LAK gives a sheet of ZnSn₃O₄ (space group Pmm2) (2-layer slab) (remark: doubtful) a CBM depth below vacuum of 2.7 eV.

r²SCAN gives the (0001) surface plane of 4H-germanium (space group P6₃/mmc) (H-passivated thin film, t = 6.7 Å) a CBM depth below vacuum of 3.7 eV.

PBEsol gives a (11-20) film of Al₄C₂Si (about 7 Å thick, orientation given in the ordered crystal's axes, with germanium in place of the outermost silicon) a CBM depth below vacuum of 3.9 eV.

PW91 gives the point defect V_Se[0] in a sheet of gallium selenide (supercell of 36 atoms at an in-plane biaxial strain of +2%) a CBM depth below vacuum of 4.7 eV.

PBEsol predicts that the (112̄0) surface plane of ordered Cd₀.₅Zn₀.₅Se₀.₅Te₀.₅ (space group P3m1) (d_slab = 8.5 Å) has a CBM depth below vacuum of 3.9 eV.

optB86b-vdW predicts that the (110) surface plane of PaYO₄ (space group I4₁/amd) (d_slab = 7.5 Å) has a CBM depth below vacuum of 2.2 eV.

r²SCAN gives the (010) surface plane of In₂YN₃ (space group Immm) (d_slab = 9.7 Å) a CBM depth below vacuum of 3.5 eV.

PBE gives the (100) surface plane of t-zirconia (d_slab = 5.4 Å) a CBM depth below vacuum of 2.2 eV. Experiment gives ZrO2 (phase not stated) an electron affinity of 2.5 eV.

PBE0@PBE gives the (111) surface of Cs2SnI6 (space group Fm-3m) (13.9 Å film) a CBM depth below vacuum of 4.9 eV.

LDA predicts that the (110) surface plane of ordered Sn₀.₅Si₀.₅O₂ (space group C222₁) (d_slab = 15.8 Å) has a CBM depth below vacuum of 6.2 eV.

HSE06@PBE gives the (111) surface plane of cubic calcium fluoride (d_slab = 15.9 Å) a CBM depth below vacuum of 1.2 eV.

WC gives the (010) surface of Pb3Sn2Se2Te3 (space group Imm2) (12.5 Å film) a CBM depth below vacuum of 3.7 eV.